Computed values

We ran vdW-DF3-opt1 on NbCr2C2 (R-3m) and found that its computed energy band gap is 0.00 eV.
We ran r²SCAN on RbSrMg4 (F-43m) and found that its density is 2.214 g/cc, its mean distance to the closest neighbouring atom is 3.464 angstrom, its unit cell dimension a is 9.326 angstrom and its average of the 16 shortest interatomic distances from the Rb site is 3.912 angstrom.
When BiTe2 (C2/m) is calculated with BEEF-vdW, the ΔHf is -0.14 eV per atom.
When Pb2SnSeS2 (C2/c) is calculated with PBEsol, the minimum optical phonon frequency ω_min at the Γ point (imaginary modes negative) is -75.70 cm^-1.
When Zr6NiGa2 (P-62m) is calculated with r²SCAN, the V/N is 19.9 Å³/atom.
We ran HSE06 on white tin (Sn) ([001] axis strained by +1%, remaining dimensions unchanged) and found that its computed energy band gap is 0.00 eV. As measured, unstrained Sn (I41/amd) has a band gap of 0 eV (a metal, no gap).
When RbCdPO4 (I-4) is calculated with r²SCAN, the minimum optical phonon frequency ω_min at the Γ point (imaginary modes negative) is -36.54 cm^-1, the mean clamped-ion dielectric constant is 2.389, the zero-frequency electronic refractive index (directional average) is 1.546 and the signed birefringence (nε − nω) is -0.011.
When LaSc2Br3At6 (Cm) is calculated with rVV10, the ΔHf is -1.39 eV per atom.